## InGaZnO4 [P2/m], Ag on Ga's site, with its cations ordered, in its lowest form at each charge
HSE results
remark: the supercell may bias an open shell's anisotropy; not checked against measurements
slope of the formation energy with tensile biaxial strain in the (001) plane (charge +1, Fermi level at the valence band top): -57 meV/%
slope of the formation energy with tensile strain under uniaxial stress along [100] (charge +1, Fermi level at the valence band top): 15 meV/%